Computed values

[vdW-DF2] GaAl3O4 in P1, no. 1: volume = 15.7 A^3/atom
[HSE06] BAl3SbAs3 in P3m1: volume = 22.1 A^3/atom
[PET-OMAD-S (machine-learned potential)] CsCaAs in P4/nmm: volume = 35.7 A^3/atom
[HSE06] CuMoTi in P4/nmm, no. 129: formation energy = -0.15 eV atom⁻¹
[r2SCAN] FeCr2S4 in C2/m, at 3 GPa: density of electronic states g(E) within roughly 0.2 eV on either side of the Fermi level = 0.564 states/eV per atom
[vdW-DF2] cubic antiperovskite SnCa3O, under biaxial strain of +1.5% in the (111) plane (remark: without LO-TO splitting): top zone-centre optical mode = 271 cm-1
[HSE06] BiLiRb2 in Cmcm, no. 63, +2% biaxial strain parallel to (001), zero out-of-plane strain: theoretical Eg (direct) = 0.888 eV, strain energy = 2.858 meV atom⁻¹, direction-averaged in-plane stress σip (positive for tension) = 0.522 GPa
[r2SCAN] Sr5SSe4 in I4/mmm, at 3 GPa: static relative permittivity = 9.7